Calculated properties

When monoclinic Rb2U2TiSe6 (C2/m, no. 12) is calculated with r2SCAN+rVV10, the Bader volume averaged over Rb sites is 29.1 Å3, the Bader volume averaged over U sites is 21.3 Å3, the Bader volume averaged over Ti sites is 11.6 Å3 and the Bader volume averaged over Se sites is 36.6 Å3.